Simulation summary

[r2SCAN meta-GGA] V2Si2O9 in P3m1, neutral O vacancy, O-rich: defect formation energy = 2.09 eV
[r2SCAN+U] Ba2CuFeO5 in Pmmm, no. 47, neutral O monovacancy (V_O), at the O-rich extreme: defect formation energy = 1.10 eV
[r2SCAN meta-GGA] Ra2FeNbO6 in I4/mmm, no. 139, neutral O monovacancy (V_O), at the O-rich extreme: defect formation energy = 3.36 eV
[r2SCAN+rVV10] NaSbSe2 in C2/c, neutral Se vacancy, Se-rich: defect formation energy = 1.76 eV
[r2SCAN+rVV10] CoSn2TaS8 in Pm, no. 6, neutral S monovacancy (V_S), at the S-rich extreme: defect formation energy = 0.88 eV
[r2SCAN+rVV10] K2CuVSe4 in Fddd, neutral Se vacancy, Se-rich: defect formation energy = 2.89 eV
[r2SCAN meta-GGA] double perovskite Sr2InTaO6, neutral O monovacancy (V_O), at the O-rich extreme: defect formation energy = 5.30 eV
[r2SCAN meta-GGA] Ag3Mo2O8 in P-1, no. 2, neutral O monovacancy (V_O), at the O-rich extreme: defect formation energy = 1.06 eV